bare (111)-oriented rhodium surface, surface Rh atom (bonded to 9 Rh, and to P of the adsorbate; 0.1 Å above the adsorbate-free surface's top heavy atom) beside intact adsorbed PCl3, adsorbed at an areal density of 1.01/nm²
functional: r²SCAN ΔSCF on r²SCAN+rVV10 geometries
remark: its lab check passed, but had no case like this; at best metastable, as a reacted form is lower
core-level Rh 3d5/2 binding energy (from the Fermi level, calibrated to one measured line): 307.50 eV
core-level Rh 3d5/2 binding-energy shift (relative to the substrate's own line): 0.29 eV
initial-state part of the Rh 3d5/2 shift (relative to the substrate's own line): -0.04 eV
final-state (screening) part of the Rh 3d5/2 shift (relative to the substrate's own line): 0.33 eV